First-principles data

| crystal | system | functional | remark | mean P–C distance (defect P to 2 C neighbours) [angstrom] |
|---|---|---|---|---|
| 4H-CSi | P atom occupying a Si lattice site paired with the Si vacancy (PSi–VSi), 4H, q = 0, Cs symmetry | RPBE at r2SCAN's lattice | the ground state's spin is unsure | 1.795 |